[DFT-r2SCAN] the (323) twin boundary in β-Sn (remark: not checked against measurements; r2SCAN puts another bulk phase lower; a lower structure may exist; may depend on the cell's size; the boundary is a wide layer): ideal work of separation = 0.76 J/m^2
[DFT-r2SCAN] amorphous In2O3, O atom (bonded to 3 In at 2.02 to 2.42 Å), defect-free, melt-quenched sample 2 (remark: such values missed their lab check; a learned potential made the glass): nuclear quadrupole coupling constant C_Q of ¹⁷O = 4.96 MHz, electric-field-gradient (EFG) asymmetry η = 0.40
[DD-PBE0] one added water molecule (whole or as two hydroxyls) in amorphous In-Ga oxide (In:Ga = 2:1), at a site beside a void where it rests at charge 0 as two hydroxyls, with O bonded to Ga at 1.86 Å, In at 2.16 Å, and O bonded to Ga at 1.87 Å, In at 2.17 Å (remark: a learned potential made the glass; not checked against measurements, and a related check on crystals missed; one site in one model): energy of two hydroxyls relative to the intact molecule = -0.76 eV
[DFT-HSE06] α-TeO2, lithium interstitial defect, chemical potentials referenced to the elemental phases (remark: a lower state may be missing; not checked against measurements): defect formation enthalpy with the Fermi energy at midgap = -1.93 eV, favored charge state for the Fermi level at the gap center = 1 e, formation energy (charge +1, Fermi level at VBM) = -4.03 eV
[rev-vdW-DF2] one N atom filling a single Ni vacancy 0.2 Å beneath the Al/Ni-terminated (110) facet of NiAl, N moves off-site on relaxation (remark: this method missed its lab check on pure metals): N-for-Ni substitutional energy with μ(N) = E(NH3, gas) − (3/2)E(H2, gas) and μ(Ni) = E(FM bulk Ni) per atom = 1.29 eV, seg. energy (ref. like site at depth 4.2 Å, negative favors this site) = -0.78 eV
[transition-state theory on optB88-vdW//r2SCAN+rVV10] a-SiO2 with an OH site density of 4.1 sites/nm², reaction Mo(CO)6 → Mo(CO)5* + CO at a full inhibitor layer of bis(dimethylamino)dimethylsilane (bound by SiMe2(NMe2)2 + H* → SiC4H12N* + C2H7N; 2.1 per nm²), less one molecule per cell,, surface cell area 1.45 nm², p = 10 Pa (remark: not checked against measurements; one patch of a glass that a learned potential made; the reference layer relaxed to a lower form; the slab has a lower form; with estimated vibrations): Arrhenius activation energy of the reaction from the adsorbed state at 250 °C = 1.38 eV, log10[k(250 °C)/s⁻¹] for the adsorbed precursor state reacting = -0.4, decadic logarithm of the reverse reaction rate constant, k in s⁻¹, at 250 °C = 10.7, Ea,des of the gaseous product at 250 °C (Arrhenius) = 0.16 eV, lg(k_des/s⁻¹) for gaseous product desorption, T = 250 °C = 12.0, base-10 logarithm of the reactive sticking coefficient, 250 °C = -10.2
[DFT (LDA)] wurtzite AlN doped with Hf (6.25% of cation sites), charge-compensated by cation vacancies (2.08% of cation sites), (0001) film, biaxial strain ε = -1%, one quasi-random cation arrangement in an Al44Hf3N48 cell (remark: not checked against measurements): static k value perpendicular to the c-axis at fixed strain = 8.50, static relative permittivity εr along c at constant strain = 10.24
[HSE06 on r2SCAN geometries] amorphous indium-gallium oxide (3:1 In:Ga), O atom (bonded to 3 In and 1 Ga; 3.37 Å from the defect) at interstitial H (charge -1; as a hydroxyl; nearest metals In at 2.5 Å, In at 2.5 Å, In at 2.8 Å, In at 3.0 Å and In at 3.1 Å) (remark: such values missed their lab check; a learned potential made the glass; it may ionize in a larger cell; metals trap two of the electrons, and in HSE06 such forms are almost never as stable as charge +1; includes a lasting rearrangement of the glass): nuclear quadrupole coupling constant C_Q of ¹⁷O = -4.02 MHz
[HSE06-D3(BJ)//r2SCAN+rVV10] H-covered Si(001)-2×1, strained by −3.0% in its plane, reaction H* + H* → H2(g) (recombinative desorption) at the two atoms of one dimer (Si-H and Si-H), 2.22 nm² cell (remark: r2SCAN+rVV10 missed its lab check on barriers): forward activation energy = 2.65 eV, energy barrier of the reverse surface reaction, from adsorbed products = 0.55 eV
[RPBE//rev-vdW-DF2] RuCl4* ⟶ RuCl3* + Cl* dissociation on the mixed Ru/Si-terminated (110) facet of RuSi (CsCl type) (remark: this method puts whole depositions too far uphill): surface reaction energy ΔE, each adsorbate in its own cell = -0.29 eV
[transition-state theory with Eckart tunneling on PW6B95-D3(BJ)//ωB97X-D3(BJ)] the gas-phase reaction RuO4 + Si(NH2)4 → RuO3(NHSi(NH2)3)(OH), second reactant: a molecular model of an amino group; surface modeled: silicon nitride (remark: not checked against measurements; spin-contaminated; part of the path wasn't followed, so the barrier may be higher): base-10 logarithm of the limiting high-pressure rate constant k∞ in cm³ molecule⁻¹ s⁻¹ at 100 °C = -30.5, base-10 logarithm of the limiting high-pressure rate constant k∞ in cm³ molecule⁻¹ s⁻¹ at 200 °C = -27.0, base-10 logarithm of the limiting high-pressure rate constant k∞ in cm³ molecule⁻¹ s⁻¹ at 300 °C = -24.7, base-10 logarithm of the limiting high-pressure rate constant k∞ in cm³ molecule⁻¹ s⁻¹ at 400 °C = -23.0
[r2SCAN+rVV10//rev-vdW-DF2] gaseous CuC10H21N2 in the saturated vapor over solid Cu2(C10H21N2)2 (C10H21N2 has SMILES CCC(C)N=C(C)[N-]C(C)CC), molecular crystal, C2/c, Z = 2 (primitive cell), ordered model of the disordered structure (remark: the same calculation in rev-vdW-DF2 missed its lab check on differences between like compounds; melting and decomposition are ignored; the crystal's structure is less sure, from a coarse mesh; a very soft mode may overstate the entropy and pressure): mole fraction at the temperature giving a vapor pressure of 1 Torr = 4.1e-19
[r2SCAN+rVV10] a-SiCN:H (39 at.% H, Si36N22C28H54), reaction Si-CH3 + HCl → Si-Cl + CH4 of one molecule with one Si-CH3 bond, at one 1.87 Å bond picked for a low transition state and for a low product, with the attacked Si bonded to 2 N and 2 C, and the leaving C to 3 H and 1 Si at angles of 110°, 111° and 113° to the bond, before the molecule comes (remark: the glass is a bond-switching model): net Bader charge of the silicon atom under attack = 2.95 e, Bader charge q(C) of the leaving atom = -0.74 e
[r2SCAN on r2SCAN+rVV10 geometries] clean (0001) surface of ruthenium, surface Ru atom (bonded to H and 9 Ru; level with the adsorbate-free surface's top heavy atom; one of 2 alike) beside reacted MeSH (split into CH3S (on Ru) and H (on Ru)), areal coverage of 0.99 per square nanometer (remark: other products may be lower): ground-state Bader charge of Ru = 0.01 e, net Bader charge of the core-ionized ruthenium atom, core-hole charge included = -0.27 e
[r2SCAN+rVV10 on rescaled rev-vdW-DF2 geometries] In in place of one Ni atom 2.0 Å below the ferromagnetic Ni(111) surface (remark: the same calculation in rev-vdW-DF2 missed its lab check on pure metals): In-for-Ni substitutional energy with μ(In) = E(InH3, gas) − (3/2)E(H2, gas) and μ(Ni) = E(FM bulk Ni) per atom = -1.59 eV, seg. energy (ref. like site at depth 4.0 Å, negative favors this site) = -0.02 eV
[DFT-r2SCAN] amorphous indium-gallium oxide (1:5 In:Ga), O atom (bonded to 3 Ga; 3.26 Å from the defect) at an O vacancy holding one H (charge +1; as H on metal; the missing O was bonded to 3 Ga; nearest metals Ga at 1.8 Å, Ga at 1.8 Å, Ga at 2.2 Å, Ga at 3.5 Å and Ga at 3.9 Å) (remark: such values missed their lab check; a learned potential made the glass): nuclear quadrupole coupling constant C_Q of ¹⁷O = -4.56 MHz, electric-field-gradient (EFG) asymmetry η = 0.29